Calculated properties

## rutile stannic oxide in P4₂/mnm, Mn_Sn center, charge 0, spin 3/2, about D2h symmetry, nucleus: Sn with 6 O at 2.05 to 2.09 Å, 3.67 Å from the atom with the most spin, mean of 4 alike
PBEsol on HSE06 geometries results
remark: the isotropic part lacks core polarization
isotropic ¹¹⁹Sn hyperfine coupling constant A_iso: -11.6 MHz
axial component b of the tin-119 hyperfine tensor (A∥ = A_iso + 2b): -0.94 MHz

## low quartz (silicon dioxide), nearest-neighbor Sn_Si–Ge_Si pair, charge -1, spin 1/2, about C1 symmetry, nucleus: Sn with 4 O at 1.97 to 2.08 Å, part of the defect and with the most spin
DFT-HSE06 results
remark: a lower, rearranged state exists; the isotropic part lacks core polarization
isotropic ¹¹⁹Sn hyperfine coupling constant A_iso: -13112 MHz
axial component b of the tin-119 hyperfine tensor (A∥ = A_iso + 2b): -173 MHz

## bixbyite indium sesquioxide, nearest-neighbor Zn_In–Sn_In pair, charge +1, spin 1/2, on the In site with 6 O at a mean 2.19 Å and the In site with 6 O at a mean 2.19 Å, about C1 symmetry, nucleus: Sn with 6 O at 2.06 to 2.14 Å, part of the defect, 5.67 Å from the atom with the most spin
DFT-HSE06 results
remark: a lower, rearranged state exists; the isotropic part lacks core polarization
isotropic ¹¹⁹Sn hyperfine coupling constant A_iso: 1.61 MHz
axial component b of the tin-119 hyperfine tensor (A∥ = A_iso + 2b): -0.15 MHz

## wurtzite GaN in P63mc, Cd on Ga's site next to Sn on Ga's site, charge +1, spin 1/2, about Cs symmetry, nucleus: Sn with 4 N at 2.02 to 2.05 Å, part of the defect, 5.2 Å from the atom with the most spin
DD-PBE0 on HSE06 geometries results
remark: the isotropic part lacks core polarization
isotropic ¹¹⁹Sn hyperfine coupling constant A_iso: 35.8 MHz
axial component b of the tin-119 hyperfine tensor (A∥ = A_iso + 2b): -3.89 MHz